BaCaTaNbO6 [F-43m] by HISS+SOC => calculated band gap Eg 0.00 eV
BaLaAl2O6 [P4/mmm] by PET-OMat-S (machine-learned potential) => lowest optical phonon frequency at Γ (imaginary shown as negative) 91.21 cm-1